Calculated properties

PtSSe/PtSe₂ heterobilayer (PtSSe on top, ordered S-Pt-Se from the bottom) under interlayer sliding from AbC AcB to AbC BaC stacking, stacking notation starts at the bottom, capitals mark anions, common in-plane lattice imposed on the layers; rev-vdW-DF2 (remark: not checked against measurements; sensitive to the choice of valence shells); interlayer binding energy in AbC BaC stacking: 23.05 meV/Å²; sliding energy barrier from AbC BaC stacking: 36.96 meV per unit cell; area-normalised sliding barrier from the AbC BaC stacking: 3.171 meV/Å²; sliding energy barrier from AbC AcB stacking: 23.52 meV per unit cell; peak shear stress τ_max, sliding from the AbC BaC stacking: 714 MPa
6-layer stack of BN in Ab Bc Ca Bc Ca Ab stacking, sites labeled bottom to top, uppercase for anions and lowercase for cations; optB86b-vdW (remark: not checked against measurements; this method probably binds layers somewhat too strongly); interlayer adhesion energy per interface: 25.66 meV/Å²
5-layer WSe₂ slab stacked AbA BcB CbC BcB CbC from bottom to top, sites labeled bottom to top, uppercase for anions and lowercase for cations; rev-vdW-DF2 (remark: not checked against measurements; sensitive to the choice of valence shells); interlayer adhesion energy per interface: 22.95 meV/Å²
3-layer stack of WSi2N4 in AbBcBbA BcCaCcB CaAbAaC stacking, sites labeled bottom to top, uppercase for anions and lowercase for cations; rev-vdW-DF2 (remark: not checked against measurements; this method probably binds layers somewhat too strongly); interlayer adhesion energy per interface: 23.54 meV/Å²
H-MoTe₂ (one layer) over a polar α-In₂Se₃-prototype Ga₂Te₃ monolayer, 2×2 on √3×√3 cells, rotated by 30°, the polar layer strained to fit, the polar layer's dipole away from H-MoTe2, which lies on its sixfold side; optB86b-vdW (remark: not checked against measurements; rough, as the gap is nearly or fully closed; sensitive to the choice of valence shells); layer-layer binding energy: 19.49 meV/Å²; interlayer distance between facing atomic planes: 3.650 Å
parallel GaS bilayer along the AbbA BccB → AbbA CaaC sliding path, under -4% biaxial strain, stacking listed bottom to top, anions in uppercase; DFT-LDA (remark: not checked against measurements; the LDA lacks long-range dispersion); layer-layer binding energy: 8.20 meV/Å²
parallel bilayer of WS2 on MoS2 sliding from AbA BcB to AbA CaC stacking, stacking notation starts at the bottom, capitals mark anions, common in-plane lattice imposed on the layers; optB86b-vdW (remark: not checked against measurements; this method probably binds layers somewhat too strongly); areal interlayer binding energy with AbA CaC stacking order: 24.95 meV/Å²; sliding energy barrier from AbA CaC stacking: 15.44 meV per unit cell; interlayer slip barrier per unit area from the AbA CaC-stacked structure: 1.780 meV/Å²; ΔE_slide out of the AbA BcB stacking configuration: 14.53 meV per unit cell
antiparallel CdCl₂/ZrSe₂ heterobilayer (CdCl₂ on top) sliding from AbC AcB to AbC BaC stacking, stacking notation starts at the bottom, capitals mark anions, common in-plane lattice imposed on the layers; optB86b-vdW (remark: not checked against measurements; sensitive to the choice of valence shells); interlayer binding energy in AbC AcB stacking: 17.96 meV/Å²; sliding energy barrier from AbC AcB stacking: 17.75 meV per unit cell; area-normalised sliding barrier from the AbC AcB stacking: 1.433 meV/Å²; sliding energy barrier from AbC BaC stacking: 8.48 meV per unit cell; peak shear stress τ_max, sliding from the AbC AcB stacking: 302 MPa
bilayer Ga₂S₃ in the α-In₂Se₃ structure, fourfold sides pointing away from the interface, on the sliding path from AbBcA BaCcB to AbBcA CbAaC stacking, sites labeled bottom to top, uppercase for anions and lowercase for cations; optB86b-vdW (remark: not checked against measurements; this method probably binds layers somewhat too strongly); layer-layer binding energy: 20.20 meV/Å²
a bilayer of H-MoSeTe (Te-Mo-Se from the bottom) on H-MoSeTe (Se-Mo-Te from the bottom) sliding from AbA BcB to AbA CaC stacking, sites lettered from the bottom, anions in capitals; rev-vdW-DF2 (remark: not checked against measurements; sensitive to the choice of valence shells); layer-layer binding energy: 22.20 meV/Å²; energy barrier to lateral sliding of the layers: 17.59 meV per unit cell; sliding energy barrier per unit area: 1.748 meV/Å²; maximum shear stress along the interlayer sliding path: 448 MPa
bilayer of SnSSe (S-Sn-Se from the bottom) on SnSSe (Se-Sn-S from the bottom) sliding from AcB CbA to AcB AcB stacking, sites labeled bottom to top, uppercase for anions and lowercase for cations; DFT-LDA (remark: not checked against measurements; the LDA lacks long-range dispersion); interlayer binding energy (in AcB AcB stacking): 12.36 meV/Å²
van der Waals stack of 4 MoSe₂ monolayers in the sequence AbA–BaB–AbA–BaB, sites labeled bottom to top, uppercase for anions and lowercase for cations; rev-vdW-DF2 (remark: not checked against measurements; sensitive to the choice of valence shells); interlayer adhesion energy per interface: 22.99 meV/Å²
MoS₂ monolayer on a polar CuInP₂S₆ monolayer, 2×2 MoS₂ on the Cu side of a 1×1 polar layer strained to match, P toward MoS₂; rev-vdW-DF2 (remark: not checked against measurements; this method probably binds layers somewhat too strongly); layer-layer binding energy: 18.08 meV/Å²
SnSSe-on-ZrS₂ bilayer, with the SnSSe layer ordered S-Sn-Se upward, going from AbC AbC to AbC BcA stacking by sliding, stacking notation starts at the bottom, capitals mark anions, common in-plane lattice imposed on the layers; DFT-LDA (remark: not checked against measurements; the LDA lacks long-range dispersion); interlayer binding energy per unit area in AbC AbC stacking: 12.12 meV/Å²
a bilayer of SnSSe (S-Sn-Se from the bottom) on SnSe2 sliding from AbC AbC to AbC BcA stacking, sites lettered from the bottom, anions in capitals, strained to a common lattice; rev-vdW-DF2 (remark: not checked against measurements; sensitive to the choice of valence shells); interlayer binding energy per unit area in AbC AbC stacking: 18.38 meV/Å²; energy barrier for sliding out of AbC AbC stacking: 39.32 meV per unit cell; area-normalized sliding barrier from AbC AbC stacking: 3.150 meV/Å²; interlayer sliding barrier out of the AbC BcA stacking: 6.13 meV per unit cell; maximum restoring shear stress for interlayer sliding away from AbC AbC stacking: 575 MPa
a parallel bilayer of H-WTe2 on SnS2 sliding from AbC AbA to AbC BcB stacking, sites lettered from the bottom, anions in capitals, strained to a common lattice; DFT-LDA (remark: not checked against measurements; rough, as the gap is nearly or fully closed; the LDA lacks long-range dispersion); interlayer binding energy (in AbC BcB stacking): 14.07 meV/Å²
a bilayer of HfSSe (Se-Hf-S from the bottom) on HfSe2 sliding from AbC AbC to AbC BcA stacking, sites lettered from the bottom, anions in capitals, strained to a common lattice; DFT-LDA (remark: not checked against measurements; rough, as the gap is nearly or fully closed; the LDA lacks long-range dispersion); interlayer binding energy per unit area in AbC AbC stacking: 14.14 meV/Å²
ML PtSe₂/ML In₂Te₃ vdW heterostructure (In₂Te₃ in the polar α-In₂Se₃ phase), 2×2 PtSe₂ on the tetrahedral side of a √3×√3 polar layer strained to match, 30° twist, P toward PtSe₂; optB86b-vdW (remark: not checked against measurements; sensitive to the choice of valence shells); layer-layer binding energy: 16.83 meV/Å²; interlayer distance between facing atomic planes: 3.420 Å
a 5-layer stack of MoS2 in AbA CaC AbA BaB AcA stacking, sites lettered from the bottom, anions in capitals; rev-vdW-DF2 (remark: not checked against measurements; this method probably binds layers somewhat too strongly); interlayer adhesion energy per interface: 22.68 meV/Å²
a bilayer of SnSSe (Se-Sn-S from the bottom) on SnS2 sliding from AbC AcB to AbC BaC stacking, sites lettered from the bottom, anions in capitals, strained to a common lattice; r2SCAN+rVV10 (remark: not checked against measurements); interlayer binding energy in AbC AcB stacking: 15.74 meV/Å²; sliding energy barrier from AbC AcB stacking: 16.64 meV per unit cell; area-normalised sliding barrier from the AbC AcB stacking: 1.408 meV/Å²; sliding energy barrier from AbC BaC stacking: 15.95 meV per unit cell; peak shear stress τ_max, sliding from the AbC AcB stacking: 338 MPa
bilayer of BiTeCl (Cl-Bi-Te from the bottom) on BiTeCl (Te-Bi-Cl from the bottom) sliding from AbC AbC to AbC BcA stacking, sites labeled bottom to top, uppercase for anions and lowercase for cations; DFT-LDA (remark: not checked against measurements; the LDA lacks long-range dispersion); interlayer binding energy (in AbC BcA stacking): 8.43 meV/Å²
bilayer of α-In2Se3-type Al2Te3 (fourfold side down) sliding from AbBcA BaAcB to AbBcA CbBaC stacking, sites labeled bottom to top, uppercase for anions and lowercase for cations; rev-vdW-DF2 (remark: not checked against measurements; rough, as the gap is nearly or fully closed; sensitive to the choice of valence shells); interlayer binding energy (in AbBcA BaAcB stacking): 17.20 meV/Å²; peak interlayer shear stress (out of AbBcA BaAcB stacking): 293 MPa
monolayer GaSe-type AlS on a polar monolayer of CuInP2S6, √3×√3 on 1×1 cells, rotated by 30°, the polar layer strained to fit, the polar layer's dipole away from GaSe-type AlS, which lies on its side without the Cu; rev-vdW-DF2 (remark: not checked against measurements; this method probably binds layers somewhat too strongly); layer-layer binding energy: 16.47 meV/Å²
8L WS₂ (AbA BcB CaC AbA BcB CaC AbA BcB stacking), sites labeled bottom to top, uppercase for anions and lowercase for cations; rev-vdW-DF2 (remark: not checked against measurements; this method probably binds layers somewhat too strongly); interlayer adhesion energy per interface: 22.61 meV/Å²
bilayer of GaSe-type Ga2SSe (Se-Ga-Ga-S from the bottom) on GaS sliding from AbbA BccB to AbbA CaaC stacking, stacking notation starts at the bottom, capitals mark anions, common in-plane lattice imposed on the layers; rev-vdW-DF2 (remark: not checked against measurements; sensitive to the choice of valence shells); interlayer binding energy (in AbbA CaaC stacking): 15.92 meV/Å²; sliding barrier (out of AbbA CaaC stacking): 14.39 meV per unit cell; sliding barrier per area (out of AbbA CaaC stacking): 1.251 meV/Å²; sliding barrier (out of AbbA BccB stacking): 11.23 meV per unit cell; peak interlayer shear stress (out of AbbA CaaC stacking): 290 MPa
bilayer of GaSe-type GaInSe2 (Se-In-Ga-Se from the bottom) on ZrSe2 sliding from AbC AbbA to AbC BccB stacking, stacking notation starts at the bottom, capitals mark anions, common in-plane lattice imposed on the layers; optB86b-vdW (remark: not checked against measurements; sensitive to the choice of valence shells); interlayer binding energy (in AbC AbbA stacking): 20.95 meV/Å²; ΔEs per unit cell, starting from AbC AbbA stacking: 23.82 meV per unit cell; area-normalized sliding barrier for sliding away from AbC AbbA stacking: 1.879 meV/Å²; ΔE_slide out of AbC BccB stacking: 7.12 meV per unit cell; peak interlayer shear stress (out of AbC AbbA stacking): 373 MPa
bilayer of MoSiGeN4 (N-Ge-N-Mo-N-Si-N from the bottom) on MoSiGeN4 (N-Si-N-Mo-N-Ge-N from the bottom) sliding from AbBcBbA BaAcAaB to AbBcBbA CbBaBbC stacking, sites labeled bottom to top, uppercase for anions and lowercase for cations; DFT-LDA (remark: not checked against measurements; the LDA lacks long-range dispersion); interlayer binding energy (in AbBcBbA BaAcAaB stacking): 11.83 meV/Å²
bilayer of PtSSe (S-Pt-Se from the bottom) on PtSSe (Se-Pt-S from the bottom) sliding from AcB CbA to AcB AcB stacking, sites labeled bottom to top, uppercase for anions and lowercase for cations; rev-vdW-DF2 (remark: not checked against measurements; sensitive to the choice of valence shells); interlayer binding energy (in AcB AcB stacking): 26.30 meV/Å²; sliding barrier (out of AcB AcB stacking): 90.77 meV per unit cell; sliding barrier per area (out of AcB AcB stacking): 7.964 meV/Å²; sliding barrier (out of AcB CbA stacking): 4.89 meV per unit cell; peak interlayer shear stress (out of AcB AcB stacking): 1742 MPa
monolayer WS2 on a polar monolayer of CuGaP2Se6, 2×2 on 1×1 cells, the polar layer strained to fit, the polar layer's dipole towards WS2, which lies on its side with the Cu; rev-vdW-DF2 (remark: not checked against measurements; sensitive to the choice of valence shells); layer-layer binding energy: 18.92 meV/Å²; interlayer distance between facing atomic planes: 3.310 Å
bilayer of MoSiGeN4 (N-Ge-N-Mo-N-Si-N from the bottom) on MoSi2N4 sliding from AbBcBbA BcCaCcB to AbBcBbA CaAbAaC stacking, stacking notation starts at the bottom, capitals mark anions, common in-plane lattice imposed on the layers; optB86b-vdW (remark: not checked against measurements; this method probably binds layers somewhat too strongly); interlayer binding energy (in AbBcBbA BcCaCcB stacking): 26.44 meV/Å²; sliding barrier (out of AbBcBbA BcCaCcB stacking): 14.60 meV per unit cell; sliding barrier per area (out of AbBcBbA BcCaCcB stacking): 1.968 meV/Å²; sliding barrier (out of AbBcBbA CaAbAaC stacking): 9.87 meV per unit cell
a bilayer of PtSSe (Se-Pt-S from the bottom) on HfS2 sliding from AbC AbC to AbC BcA stacking, sites lettered from the bottom, anions in capitals, strained to a common lattice; rev-vdW-DF2 (remark: not checked against measurements; sensitive to the choice of valence shells); interlayer binding energy per unit area in AbC AbC stacking: 19.29 meV/Å²; energy barrier for sliding out of AbC AbC stacking: 25.25 meV per unit cell; area-normalized sliding barrier from AbC AbC stacking: 2.222 meV/Å²; interlayer sliding barrier out of the AbC BcA stacking: 7.63 meV per unit cell; maximum restoring shear stress for interlayer sliding away from AbC AbC stacking: 479 MPa